DFT results

Within DFT-r2SCAN, Hf1 O8 Sn3 (I4̄2m, no. 121) (at 7.5 GPa) is found to have a calculated smallest direct gap of 2.949 eV.